Calculated properties

## SnGeSi4 in P3m1
HSE06 hybrid DFT results
remark: doubtful
computed band gap: 0.25 eV

## Ga4Al3N5AsP in Cm
r²SCAN+D3(BJ) results
remark: doubtful: it includes the strain energy of another functional's geometry
enthalpy of formation: -0.69 eV/atom

## SrMgZnGa2 in No. 119, (110) biaxial strain, ε = -0.75%
r²SCAN+SOC results
density of states N(E) averaged over approximately E_F ± 0.2 eV: 0.384 states/eV per atom
elastic strain energy: 0.848 meV/atom
average of the two in-plane principal stresses (tension taken as positive): -0.814 GPa

## In4AlN2Sb3 in No. 160, at the lattice parameters of In4AlN2As3
DFT-LDA results
remark: doubtful
density of states N(E) averaged over approximately E_F ± 0.2 eV: 0.238 states/eV per atom